When ordered AlSb0.25P0.75 [P-43m, No. 215] is calculated with PET-MAD-S 1.6 (machine-learned potential), the transverse speed of sound in a polycrystal is 3.707 km/s and the elastic Debye temperature is 433.5 K.
We ran PET-OMat-S (machine-learned potential) on As8Cd3Si4Zn [C2, No. 5] and found that its transverse speed of sound in a polycrystal is 2.607 km/s and its elastic Debye temperature is 298.7 K.
When Ta4VRe6Si [Amm2] is calculated with PET-MAD-S 1.6 (machine-learned potential), the transverse speed of sound in a polycrystal is 2.478 km/s and the elastic Debye temperature is 331.1 K.
We ran PET-OMAD-S (machine-learned potential) on MoTaV [Imma, No. 74] and found that its transverse speed of sound in a polycrystal is 2.349 km/s and its elastic Debye temperature is 315.2 K.
We ran PET-OMat-S (machine-learned potential) on Bi6Ce2LaSn3 [C2/m, No. 12] and found that its transverse speed of sound in a polycrystal is 1.281 km/s and its elastic Debye temperature is 139.1 K.
When AlFe9Ga2 [Immm, No. 71] is calculated with PET-OMat-S (machine-learned potential), the transverse speed of sound in a polycrystal is 2.314 km/s and the elastic Debye temperature is 339.2 K.
When CoRu7 [P-6m2, No. 187] is calculated with GGA-PBEsol, the transverse speed of sound in a polycrystal is 4.015 km/s and the elastic Debye temperature is 564.4 K.
We ran PET-MAD-S 1.6 (machine-learned potential) on Hf2ZrW3N6 [P3] and found that its transverse speed of sound in a polycrystal is 3.466 km/s and its elastic Debye temperature is 506.7 K.
We ran SevenNet-l3i5 (machine-learned potential) on Cd2SSeTe2Zn2 [Amm2, No. 38] and found that its transverse speed of sound in a polycrystal is 1.787 km/s and its elastic Debye temperature is 195.2 K.
When Cl6InKTiTl [R3, No. 146] is calculated with MACE-MPA-0 (machine-learned potential), the transverse speed of sound in a polycrystal is 1.259 km/s and the elastic Debye temperature is 134.6 K.
When Li4PbS4Se2Sn [Cm, No. 8] is calculated with PET-OMAD-S (machine-learned potential), the transverse speed of sound in a polycrystal is 1.835 km/s and the elastic Debye temperature is 214.1 K.
We ran PET-OMAD-S (machine-learned potential) on MoNb6Ta [Cmcm, No. 63] and found that its transverse speed of sound in a polycrystal is 1.712 km/s and its elastic Debye temperature is 223.8 K.
When FeCo2NiPd [P-1] is calculated with PET-OMat-S (machine-learned potential), the transverse speed of sound in a polycrystal is 2.687 km/s and the elastic Debye temperature is 390.7 K.
We ran PET-MAD-S 1.6 (machine-learned potential) on Zr3NbTa2Au4 [Amm2] and found that its transverse speed of sound in a polycrystal is 1.871 km/s and its elastic Debye temperature is 234.6 K.
We ran GGA-PBEsol on Mn4CoPd2Ni [I4/mmm] and found that its transverse speed of sound in a polycrystal is 2.743 km/s and its elastic Debye temperature is 388.1 K.
When BiS2SbSc4 [C2/c, No. 15] is calculated with PET-OMAD-S (machine-learned potential), the transverse speed of sound in a polycrystal is 2.793 km/s and the elastic Debye temperature is 332.4 K.
When Rb6Na2Au4Bi3Sb [Cm] is calculated with PET-OMat-S+D3(BJ) (machine-learned potential), the transverse speed of sound in a polycrystal is 1.021 km/s and the elastic Debye temperature is 104.7 K.
When CaCu3GeO12Si3 [R-3, No. 148] is calculated with B3LYP, the transverse speed of sound in a polycrystal is 5.476 km/s and the elastic Debye temperature is 874.7 K.
When B2 Mo0.5W0.5 is calculated with r²SCAN, the transverse speed of sound in a polycrystal is 3.135 km/s and the elastic Debye temperature is 415.1 K.
We ran PET-OMAD-S (machine-learned potential) on AuIrMg4RhRu [P2/m, No. 10] and found that its transverse speed of sound in a polycrystal is 2.507 km/s and its elastic Debye temperature is 337.3 K.
We ran r²SCAN on Ga4GeSiTe2 [I-4, No. 82] and found that its transverse speed of sound in a polycrystal is 2.613 km/s and its elastic Debye temperature is 290.7 K.
We ran MACE-MPA-0 (machine-learned potential) on Co5RhTi4Zr2 [I4/mmm, No. 139] and found that its transverse speed of sound in a polycrystal is 2.265 km/s and its elastic Debye temperature is 312.6 K.
When ordered Ta7Mo0.5W0.5 [Cmmm, No. 65] is calculated with SevenNet-l3i5 (machine-learned potential), the transverse speed of sound in a polycrystal is 1.322 km/s and the elastic Debye temperature is 170.6 K.
When AgAl4Ba2Mg [C2/m, No. 12] is calculated with PET-OMAD-S (machine-learned potential), the transverse speed of sound in a polycrystal is 2.401 km/s and the elastic Debye temperature is 263.2 K.